First-principles data

When CeNCl (space group R-3m) is calculated with r2SCAN+rVV10, the occupation n_3p per Cl atom is 5.3 and the normalized first moment of the occupied Cl 3p projected density of states about the VBM is -2.96 eV. We ran r2SCAN on the Sc-Fe-Co compound Sc2Fe3Co (space group P63/mmc) and found that its occupation n_3d per Sc atom is 2.0, its occupied Sc 3d band centre relative to EF is -1.72 eV, its occupation n_3d per Fe atom is 6.8, its occupied Fe 3d band centre relative to EF is -2.45 eV, its occupation n_3d per Co atom is 7.8 and its occupied Co 3d band centre relative to EF is -2.42 eV. We ran r2SCAN on HfZrTiNi2Pd2As4 (space group Pm) and found that its occupation n_5d per Hf atom is 3.1, its occupied Hf 5d band centre relative to EF is -3.37 eV, its occupation n_4d per Zr atom is 3.1, its occupied Zr 4d band centre relative to EF is -2.99 eV, its occupation n_3d per Ti atom is 2.9 and its occupied Ti 3d band centre relative to EF is -2.35 eV. We ran r2SCAN on Ba3NaSbO6 (space group R-3c) and found that its occupation n_2p per O atom is 5.3 and its normalized first moment of the occupied O 2p projected density of states about the VBM is -1.34 eV. When the Ta-Nb-Au compound Ta3Nb4Au (space group Pmmm) is calculated with r2SCAN, the occupation n_5d per Ta atom is 4.0, the occupied Ta 5d band centre relative to EF is -1.76 eV, the occupation n_4d per Nb atom is 4.3, the occupied Nb 4d band centre relative to EF is -1.89 eV, the occupation n_5d per Au atom is 9.4 and the occupied Au 5d band centre relative to EF is -5.58 eV. When Fe2Ni8Ge (iron nickel germanide) (space group C2/m) is calculated with r2SCAN, the occupation n_4p per Ge atom is 3.3 and the occupied Ge 4p band centre relative to EF is -4.90 eV. When Ba8Rh3Au2 (space group C2/m) is calculated with r2SCAN, the occupation n_5p per Ba atom is 6.0, the occupied Ba 5p band centre relative to EF is -13.84 eV, the occupation n_4d per Rh atom is 9.1, the occupied Rh 4d band centre relative to EF is -1.48 eV, the occupation n_5d per Au atom is 9.9 and the occupied Au 5d band centre relative to EF is -4.51 eV. We ran r2SCAN on CaLaC4 (space group C2/m) and found that its occupation n_5d per La atom is 1.7, its occupied La 5d band centre relative to EF is -4.00 eV, its occupation n_4f per La atom is 0.2, its occupied La 4f band centre relative to EF is -3.41 eV, its occupation n_2p per C atom is 3.1 and its occupied C 2p band centre relative to EF is -4.43 eV. When Ba5CmO6 (space group C2/m) is calculated with r2SCAN, the occupation n_5p per Ba atom is 5.8, the occupied Ba 5p band centre relative to EF is -14.03 eV, the occupation number n_6d per Cm atom is 1.3, the occupied Cm 6d band center relative to the Fermi level is -4.47 eV, the occupation number n_5f per Cm atom is 7.1 and the occupied Cm 5f band center relative to the Fermi level is -3.44 eV. We ran r2SCAN+rVV10 on Cs4(SH)2Se (space group I4/mmm) and found that its occupation n_5p per Cs atom is 6.0, its normalized first moment of the occupied Cs 5p projected density of states about the VBM is -8.44 eV, its occupation n_1s per H atom is 0.5, its normalized first moment of the occupied H 1s projected density of states about the VBM is -4.73 eV, its occupation n_4p per Se atom is 5.4 and its normalized first moment of the occupied Se 4p projected density of states about the VBM is -0.19 eV. When Ti2CaSb2O (space group P4/mmm) is calculated with r2SCAN, the occupation n_2p per O atom is 4.9 and the occupied O 2p band centre relative to EF is -6.34 eV. We ran r2SCAN on K2LiAlCl6 (potassium lithium aluminum chloride) (space group Fm-3m) and found that its occupation n_3p per K atom is 6.0, its normalized first moment of the occupied K 3p projected density of states about the VBM is -11.66 eV, its occupation n_3p per Al atom is 1.6, its occupation n_3p per Cl atom is 5.6 and its normalized first moment of the occupied Cl 3p projected density of states about the VBM is -1.60 eV. We ran r2SCAN on YGa6Al (space group P4/mmm) and found that its occupation n_4d per Y atom is 2.4, its occupied Y 4d band centre relative to EF is -2.44 eV, its occupation n_4s per Ga atom is 1.2, its occupied Ga 4s band centre relative to EF is -5.60 eV, its occupation n_4p per Ga atom is 1.9 and its occupied Ga 4p band centre relative to EF is -3.70 eV. When TlAuI3 (space group C2/m) is calculated with r2SCAN+rVV10, the occupation n_6s per Tl atom is 2.0, the normalized first moment of the occupied Tl 6s projected density of states about the VBM is -4.17 eV, the occupation n_6p per Tl atom is 0.9, the occupation n_5d per Au atom is 9.5, the normalized first moment of the occupied Au 5d projected density of states about the VBM is -3.39 eV and the occupation n_5p per I atom is 5.2. We ran r2SCAN on Tm2Fe3Si5 (thulium iron silicide) (space group P4/mnc) and found that its occupation n_5d per Tm atom is 2.5, its occupied Tm 5d band centre relative to EF is -3.29 eV, its occupation n_3d per Fe atom is 7.1, its occupied Fe 3d band centre relative to EF is -1.94 eV, its occupation n_3p per Si atom is 2.8 and its occupied Si 3p band centre relative to EF is -4.16 eV. We ran r2SCAN on the Ba-Sr-Ag compound BaSr3Ag4 (space group Pm) and found that its occupation n_5p per Ba atom is 6.0, its occupied Ba 5p band centre relative to EF is -14.31 eV, its occupation n_4d per Ag atom is 9.9 and its occupied Ag 4d band centre relative to EF is -4.98 eV. When C11H18Cl3N3O3 (space group Pc) is calculated with r2SCAN+rVV10, the occupation n_2p per N atom is 3.7, the normalized first moment of the occupied N 2p projected density of states about the VBM is -5.05 eV, the occupation n_3p per Cl atom is 5.1 and the normalized first moment of the occupied Cl 3p projected density of states about the VBM is -2.43 eV. We ran r2SCAN on K3Tl2O4 (potassium thallium oxide) (space group C2/c) and found that its occupation n_3p per K atom is 5.9, its occupied K 3p band centre relative to EF is -14.54 eV, its occupation n_6s per Tl atom is 1.0, its occupied Tl 6s band centre relative to EF is -6.57 eV, its occupation n_6p per Tl atom is 0.8 and its occupied Tl 6p band centre relative to EF is -3.86 eV. When Rb3SbCl6 (space group P21/c) is calculated with r2SCAN+rVV10, the occupation n_4p per Rb atom is 6.0, the normalized first moment of the occupied Rb 4p projected density of states about the VBM is -9.53 eV, the occupation n_5s per Sb atom is 2.0, the normalized first moment of the occupied Sb 5s projected density of states about the VBM is -6.87 eV, the occupation n_5p per Sb atom is 1.9 and the occupation n_3p per Cl atom is 5.6. When C8H14Cl2N10 (space group P-1) is calculated with r2SCAN+rVV10, the occupation n_3p per Cl atom is 5.7 and the normalized first moment of the occupied Cl 3p projected density of states about the VBM is -1.17 eV. When TmNiGe3 (thulium nickel germanide) (space group Cmmm) is calculated with r2SCAN, the occupation n_5d per Tm atom is 2.2, the occupied Tm 5d band centre relative to EF is -3.11 eV, the occupation n_3d per Ni atom is 8.9, the occupied Ni 3d band centre relative to EF is -2.72 eV, the occupation n_4s per Ge atom is 1.4 and the occupied Ge 4s band centre relative to EF is -9.31 eV. When Li4Ge5O12 (space group P-1) is calculated with r2SCAN, the occupation n_4s per Ge atom is 0.6, the normalized first moment of the occupied Ge 4s projected density of states about the VBM is -7.31 eV, the occupation n_4p per Ge atom is 1.0, the normalized first moment of the occupied Ge 4p projected density of states about the VBM is -4.29 eV, the occupation n_2p per O atom is 5.1 and the normalized first moment of the occupied O 2p projected density of states about the VBM is -2.44 eV. When Cs2Cu3ZnF12 (space group R-3m) is calculated with r2SCAN, the occupation n_2p per F atom is 5.7 and the occupied F 2p band centre relative to EF is -3.87 eV. We ran r2SCAN+rVV10 on RbPbYO3 (rubidium lead yttrium oxide) (space group P21/m) and found that its occupation n_4p per Rb atom is 5.9, its normalized first moment of the occupied Rb 4p projected density of states about the VBM is -10.07 eV, its occupation n_6s per Pb atom is 1.7, its normalized first moment of the occupied Pb 6s projected density of states about the VBM is -5.76 eV, its occupation n_6p per Pb atom is 1.2 and its normalized first moment of the occupied Pb 6p projected density of states about the VBM is -2.33 eV. We ran r2SCAN on the La-Ta-Al compound LaTa2Al4 (space group I4/mmm) and found that its occupation n_5d per La atom is 2.5, its occupied La 5d band centre relative to EF is -2.19 eV, its occupation n_4f per La atom is 0.1, its occupied La 4f band centre relative to EF is -1.56 eV, its occupation n_5d per Ta atom is 4.1 and its occupied Ta 5d band centre relative to EF is -1.71 eV. We ran r2SCAN+rVV10 on Tl2SrNb2O7 (thallium strontium niobium oxide) (space group C2/m) and found that its occupation n_6s per Tl atom is 1.8, its normalized first moment of the occupied Tl 6s projected density of states about the VBM is -3.31 eV, its occupation n_6p per Tl atom is 0.6, its normalized first moment of the occupied Tl 6p projected density of states about the VBM is -3.48 eV, its occupation n_4d per Nb atom is 2.5 and its normalized first moment of the occupied Nb 4d projected density of states about the VBM is -4.27 eV. When the Hf-Ru-Rh-Zn compound HfRuRhZn (space group Pmmm) is calculated with r2SCAN, the occupation n_5d per Hf atom is 3.0, the occupied Hf 5d band centre relative to EF is -2.95 eV, the occupation n_4d per Ru atom is 7.6, the occupied Ru 4d band centre relative to EF is -1.98 eV, the occupation n_4d per Rh atom is 8.5 and the occupied Rh 4d band centre relative to EF is -2.49 eV. When the Hf-Zr-Au compound HfZrAu (space group I4mm) is calculated with r2SCAN, the occupation n_5d per Hf atom is 3.0, the occupied Hf 5d band centre relative to EF is -2.03 eV, the occupation n_4d per Zr atom is 3.1, the occupied Zr 4d band centre relative to EF is -1.66 eV, the occupation n_5d per Au atom is 9.5 and the occupied Au 5d band centre relative to EF is -5.38 eV. When pyrochlore Ti2Sm2O7 is calculated with r2SCAN, the occupation n_5d per Sm atom is 1.2, the normalized first moment of the occupied Sm 5d projected density of states about the VBM is -2.83 eV, the occupation n_3d per Ti atom is 1.9, the normalized first moment of the occupied Ti 3d projected density of states about the VBM is -3.00 eV, the occupation n_2p per O atom is 4.9 and the normalized first moment of the occupied O 2p projected density of states about the VBM is -2.10 eV. We ran r2SCAN on Ta2Ru5As (tantalum ruthenium arsenide) (space group Pbam) and found that its occupation n_4p per As atom is 3.4 and its occupied As 4p band centre relative to EF is -5.24 eV. We ran r2SCAN on Rh3Zn2Ge (rhodium zinc germanide) (space group P-3m1) and found that its occupation n_4d per Rh atom is 8.6, its occupied Rh 4d band centre relative to EF is -2.66 eV, its occupation n_3d per Zn atom is 10, its occupied Zn 3d band centre relative to EF is -7.33 eV, its occupation n_4s per Ge atom is 1.4 and its occupied Ge 4s band centre relative to EF is -9.97 eV. When C2H6N4NaO4P (space group C2/c) is calculated with r2SCAN+rVV10, the occupation n_2p per C atom is 1.6, the normalized first moment of the occupied C 2p projected density of states about the VBM is -5.87 eV, the occupation n_3p per P atom is 1.3, the normalized first moment of the occupied P 3p projected density of states about the VBM is -5.79 eV, the occupation n_2p per O atom is 4.9 and the normalized first moment of the occupied O 2p projected density of states about the VBM is -2.41 eV.